{"compound": "tetragonal Ba4Sb2O(001) on rock-salt LiI(100)", "method": "r²SCAN+rVV10", "work of separation [J/m²]": 0.347, "shortest distance across [Å]": 2.72, "interface dipole [eV]": -0.396}
{"compound": "Pnma P2O5(100) on R-3c Al2O3(01-12)", "method": "r²SCAN+rVV10", "work of separation [J/m²]": 0.358, "shortest distance across [Å]": 1.92, "interface dipole [eV]": -0.807}
{"compound": "Pnma LaScO3(100) on I-42d CuBSe2(101)", "method": "r²SCAN+rVV10", "work of separation [J/m²]": 1.15, "shortest distance across [Å]": 1.33, "interface dipole [eV]": -1.40}
{"compound": "trigonal ZrTe2(0001) on tetragonal TlAlF4(001)", "method": "r²SCAN+rVV10", "remark": "this method failed a lab check: work of separation", "work of separation [J/m²]": 0.197}